DFT results

r²SCAN predicts that the (010) surface of CsZnInP2 (space group C2/m) (6.2 Å film) has an electron affinity (EA) of 3.56 eV.
r²SCAN gives a neutral aluminum antisite on the gold site (AlAu) in Zr2AuAl3 (space group R-3m, rhombohedral) (48-atom supercell, referenced to the pure elements) an E_form of 0.35 eV.
PBEsol+DMFT gives SrRuO3 (space group R-3c, rhombohedral) a maximum long-time d-shell magnetic moment in the paramagnetic phase of 1.196 μB and a max. instantaneous d moment of 1.849 μB.
HSEsol predicts that a neutral Pt-on-Mg antisite in MgPt3 (space group Pm-3m) (32-atom cell) has a mean density of states in a window of roughly ±0.4 eV centred on E_F of 0.657 states/eV per atom.
MVS predicts that Hf substituting for Zr in ZrTi3Au4 (space group P4mm) (1 in 4) has a mean density of states in a window of roughly ±0.4 eV centred on E_F of 0.508 states/eV per atom.
HSEsol predicts that ordered Cs0.5Rb0.5LaO2 (11-20) (space group P-6m2, hexagonal) (d_slab = 9.3 Å) has a calculated band gap E_g of 2.62 eV.
HSE12s gives a sheet of HfSn2S4Se2 (space group C2/m, monoclinic) (2 layers thick) an electron affinity (EA) of 5.43 eV.
r²SCAN predicts that Ca3IrIn3Ge2 (10-10) (space group P-62m, hexagonal) (d_slab = 6.3 Å) has a work function of 3.53 eV.
LDA gives phosphorus-site silicon (SiP) (site 3 of 3) in Al4NP3 (space group R3m, rhombohedral) (1/12 substitution) (remark: doubtful: the moment doesn't fit the electron count, so bands are partly filled on this k-mesh) a calculated energy separation between the highest filled and lowest empty states of 0.000 eV.
GGA-PBEsol gives tantalum-site molybdenum (MoTa) in TaFeSi (space group Pnma, orthorhombic) (1/8 substitution) a substitution energy of 0.57 eV.
HSE predicts that Fe4Co3PtNi2 (010) (space group Amm2, orthorhombic) (d_slab = 5.4 Å) has a work function of 4.33 eV.
HSE12s gives a neutral palladium antisite on the tin site (PdSn) in Pd4NiCuSn2 (space group Pmmm, orthorhombic) (32 atoms/cell) a mean density of states in a window of roughly ±0.4 eV centred on E_F of 0.260 states/eV per atom.
WC gives gallium-site indium (InGa) (site 1 of 3) in Ga6AlP7 (space group I-4m2, tetragonal) (x_In = 16.7%) a calculated largest energy gap near the Fermi level of 1.328 eV and a calculated energy separation between the highest filled and lowest empty states of 1.328 eV.
r²SCAN gives a neutral selenium vacancy defect (VSe) in CsGaSe2 (space group C2/c, monoclinic) (32 atoms/cell) an average displacement of first-nearest-neighbor atoms away from the defect site of -0.187 Å and a maximum atomic displacement in the host lattice of 0.365 Å.
r²SCAN predicts that a neutral phosphorus interstitial (P_{i}) in Ga3P2As (space group Pmn2_1, orthorhombic) (24 atoms/cell) has a calculated largest energy gap near the Fermi level of 0.559 eV and a calculated energy separation between the highest filled and lowest empty states of 0.000 eV.
r²SCAN predicts that zinc-site lithium (LiZn) in chalcopyrite ZnSiN2 (1/8 substitution) has a M_tot per cell of 1 μB and a largest atomic spin magnetic moment of 0.141 μB.
rev-vdW-DF2 gives a neutral tantalum vacancy defect (VTa) in HfTaSe4 (space group P-3m1, trigonal) (36-atom supercell, referenced to the pure elements) an E_form of 3.14 eV.
r²SCAN gives palladium-site zinc (Zn_{Pd}) (10-fold site) in Hf2VPd2Ni2As4 (space group Pm, monoclinic) (1/6 substitution) a substitution energy of 1.07 eV.
PBEsol+DMFT gives nickel-site cobalt (CoNi) in Ru2PtNiAl4 (space group P4/mmm, tetragonal) (1/4 substitution) a maximum long-time d-shell magnetic moment in the paramagnetic phase of 0.304 μB and a max. instantaneous d moment of 1.376 μB.
SCAN gives ordered YAgZr0.5Ti0.5S4 (space group C2/m, monoclinic) a formation energy of -1.61 eV atom⁻¹.
r²SCAN predicts that CuInS2 (100) (space group Pnma, orthorhombic) (d_slab = 6.4 Å) has a surface energy of 0.37 J/m2.
PBEsol+D3(BJ) predicts that a sheet of gamma′-GaSe (1L) has an electron affinity (EA) of 3.88 eV. In experiments on GaSe (phase not stated), the electron affinity is 3.35 eV.
PBEsol+SOC gives Y2RuCo (110) (space group Fm-3m, cubic) (d_slab = 7.1 Å) a surface energy of 1.69 J/m2.
HSE predicts that tellurium-site chlorine (ClTe) (site 2 of 2) in Y6As2PTe3 (space group P-1, triclinic) (1/9 substitution) has a mean density of states in a window of roughly ±0.4 eV centred on E_F of 0.303 states/eV per atom.